compound  system  method  result
alpha-aluminum(III) oxide  Si_Al-Zn_Al pair, defect charge +1, electron spin 1/2, point symmetry ~C1  HSE06  total aluminum spin population -0.01 electrons; total oxygen spin population 0.88 electrons; total silicon spin population 0.00 electrons; total zinc spin population 0.14 electrons
wurtzite aluminium nitride  Ca_Al-Ga_Al pair, +1 charge state, S = 1, near-C1 symmetry  r²SCAN on HSE06 geometries  total aluminum spin population -0.01 electrons; total calcium spin population 0.10 electrons; total gallium spin population -0.01 electrons; total nitrogen spin population 1.92 electrons